DFT results

| Crystal | Space group | Theory | Bulk modulus [GPa] |
|---|---|---|---|
| trigonal AlGa$_2$N$_2$As | P3m1 | PET-OMat-S (machine-learned potential) | 106 |